Computed values

With OFR2, we obtain for rhombohedral Pt₃RhSb₈ (R-3, no. 148) a calculated bandgap energy of 0.00 eV.

Calculations on the (110) surface of SrLa2Ag (P4mm) (8.0 Å film) with PBEsol yield a specific surface energy of 0.67 J m-2.

With r²SCAN+D3(BJ), we obtain for a neutral vacant S site (site 5 of 6) in trigonal S₃TeVW (P3m1, no. 156) (36-atom cell) a D(E) averaged from about 0.4 eV below to about 0.4 eV above E_F of 0.267 states/eV per atom, a spin polarization near the Fermi level of 6.09 %, a total spin moment per cell of 7.885 μB and a highest spin magnetic moment among all atomic sites of 1.681 μB.

With HSEsol, we obtain for monoclinic potassium trifluoromanganate (P2₁/m, no. 11) (remark: not the ground state) a net spin moment of 1.00 μ_B/atom.